Computed values

Within GGA-PBEsol, WCo2B4 in Immm is found to have a bulk modulus B0 of 335 GPa. Y6Cd2AlIn3 in I4mm was studied in PET-MAD-S 1.6 (machine-learned potential), where its bulk modulus B0 equals 58 GPa.